Computed values

| crystal | space group | theory | theoretical minimum direct band gap [eV] |
|---|---|---|---|
| rhombohedral Al1 Ca1 S1 Sb1 | R3m | TASK | 2.924 |